Simulation summary

Cs2LiScCl6 (Fm-3m, No. 225)
functional: GGA-PBEsol
enthalpy of formation: -2.1 eV/atom